Computed values

Crystal & Space group & System & Theory & Result \\
\hline
VHI & P63/mmc & - & LDA & D(E) averaged from about 0.2 eV below to about 0.2 eV above EF 1.254 states/eV per atom; spin polarization ratio near the Fermi energy 100 %; highest spin magnetic moment among all atomic sites 2.544 Bohr magnetons \\
orthorhombic HfZrTiN3 & Imm2 & +0.8% axial strain in the [100] direction & r2SCAN+rVV10 & D(E) averaged from about 0.2 eV below to about 0.2 eV above EF 0.385 states/eV per atom \\